DFT results

At the a learned potential (on structures that it relaxed and DFT didn't) level, ilmenite-type MgMnO3 (ion: H, by: interstitial, directions: 3) shows an E_m (H_i, 3D, MLIP) of 0.849 eV.